* Mg$_2$La$_4$TlGaN$_2$ in I4/mmm: DFT (PBEsol) (remark: doubtful: the cell and its end members may not have kept one structure) MgLa$_2$TlN–MgLa$_2$GaN mixing energy (P4/mmm endmembers as reference) 4.329 meV/atom